Computed values

CrSb2 (space group Pnn2), -1.2% uniaxial strain along [010]; DFT-PBEsol; lattice constant a: 5.977 Å; lattice constant b: 6.719 Å; lattice constant c: 3.254 Å; density: 7.511 g/cm³; mean distance to the nearest neighbour: 2.648 Å; shortest distance from Cr to its first shell of neighbours: 2.648 Å; vs expt.: unstrained CrSb2 (loellingite, Pnnm): density 7.25 g/cm³ (80 K)
monoclinic Sn6SSe3Te2 (space group C2/m), (001)-plane biaxial strain: +1.2%; DFT (r2SCAN); lattice constant a: 19.08 Å; lattice constant b: 4.370 Å; lattice constant c: 8.583 Å; density: 5.922 g/cm³; mean distance to the nearest neighbour: 2.999 Å; shortest distance from Te to its first shell of neighbours: 3.083 Å
monoclinic ordered NbAs0.5P0.5 (space group Cc), (001)-plane biaxial strain: -1.6%; DFT (r2SCAN); lattice constant a: 9.456 Å; lattice constant b: 9.455 Å; lattice constant c: 6.348 Å; density: 7.352 g/cm³; mean distance to the nearest neighbour: 2.540 Å; shortest distance from Nb to its first shell of neighbours: 2.517 Å
trigonal ordered Ga0.75Al0.25P0.75Sb0.25 (space group P3m1); DFT-PBEsol; lattice constant a: 3.954 Å; lattice constant c: 13.11 Å; density: 4.217 g/cm³; mean distance to the nearest neighbour: 2.396 Å; shortest distance from Sb to its first shell of neighbours: 2.558 Å; longest distance from Sb to its first shell of neighbours: 2.632 Å
monoclinic silicon(IV) oxide (space group C2), (001)-plane biaxial strain: +0.75%; DFT-PBE; lattice constant a: 7.721 Å; lattice constant b: 12.16 Å; lattice constant c: 4.948 Å; density: 1.882 g/cm³; mean distance to the nearest neighbour: 1.630 Å; shortest distance from Si to its first shell of neighbours: 1.619 Å; vs expt.: unstrained SiO2 (amorphous, fused quartz glass): density 2.2 g/cm³ (293 K)
cubic MnIn6Si2O9 (space group Fm-3m); PBE+U; lattice constant a: 10.19 Å
trigonal SnReSe4 (tin rhenium selenide) (space group P3m1), under 1.5 GPa pressure; rev-vdW-DF2; lattice constant a: 3.667 Å; lattice constant c: 11.66 Å; density: 7.588 g/cm³; mean distance to the nearest neighbour: 2.622 Å; shortest distance from Sn to its first shell of neighbours: 2.687 Å; longest distance from Sn to its first shell of neighbours: 2.695 Å
hexagonal molybdenum mononitride (space group P63/mmc), (0001)-plane biaxial strain: -0.8%; DFT-PBEsol; lattice constant a: 2.809 Å; lattice constant c: 11.35 Å; density: 9.415 g/cm³; mean distance to the nearest neighbour: 2.140 Å; shortest distance from N to its first shell of neighbours: 2.125 Å; longest distance from N to its first shell of neighbours: 2.185 Å; vs expt.: unstrained MoN (hexagonal): density 9.2 g/cm³ (298 K)
orthorhombic ordered W0.5Mo0.5 (space group Cmme); DFT-PBEsol; lattice constant a: 3.138 Å; lattice constant b: 4.443 Å; lattice constant c: 8.890 Å; density: 15.00 g/cm³; mean distance to the nearest neighbour: 2.713 Å; shortest distance from W to its first shell of neighbours: 2.720 Å
tetragonal BaYCu2O5 (barium yttrium copper oxide) (space group P4/mmm); DFT (r2SCAN); lattice constant a: 3.862 Å; lattice constant c: 7.448 Å; density: 6.478 g/cm³; mean distance to the nearest neighbour: 2.096 Å; shortest distance from Cu to its first shell of neighbours: 1.957 Å; longest distance from Cu to its first shell of neighbours: 2.000 Å
tetragonal Nb3IrCo4B2 (niobium iridium cobalt boride) (space group P4/mbm); DFT-PBE; lattice constant a: 8.579 Å; lattice constant c: 3.307 Å
antifluorite Li2Te (space group Fm-3m); DFT (r2SCAN); lattice constant a: 6.499 Å; density: 3.423 g/cm³; mean distance to the nearest neighbour: 2.814 Å; shortest distance from Li to its first shell of neighbours: 2.814 Å; longest distance from Li to its first shell of neighbours: 2.814 Å; vs expt.: a = 6.5 Å (fluorite, X-ray diffraction), density 3.39 g/cm³ (fluorite, X-ray)
monoclinic Bi4O4SeTe (space group C2/m), uniaxially strained by -1.5% along [001]; DFT-PBE; lattice constant a: 13.27 Å; lattice constant b: 4.000 Å; lattice constant c: 7.832 Å; density: 9.238 g/cm³; mean distance to the nearest neighbour: 2.540 Å; shortest distance from O to its first shell of neighbours: 2.329 Å
monoclinic ZrMoS5 (zirconium molybdenum sulfide) (space group Pm); DFT-PBE (remark: doubtful: the cell's symmetry or starting geometry may have kept it from a lower structure); lattice constant a: 4.798 Å; lattice constant b: 4.557 Å; lattice constant c: 7.826 Å; density: 3.383 g/cm³; mean distance to the nearest neighbour: 2.376 Å; β of the conventional cell: 94.48 °
monoclinic Hf2Ti3C2N3 (space group Cm), (010)-plane biaxial strain: -4.5%; DFT-PBEsol; lattice constant a: 9.759 Å; lattice constant b: 3.177 Å; lattice constant c: 7.243 Å; density: 9.577 g/cm³; mean distance to the nearest neighbour: 2.083 Å; shortest distance from N to its first shell of neighbours: 2.064 Å
orthorhombic TiHfCSi (space group Pmn21), (001)-plane biaxial strain: +2.4%; DFT-PBEsol; lattice constant a: 3.113 Å; lattice constant b: 7.122 Å; lattice constant c: 5.097 Å; density: 7.832 g/cm³; mean distance to the nearest neighbour: 2.259 Å; shortest distance from Ti to its first shell of neighbours: 2.120 Å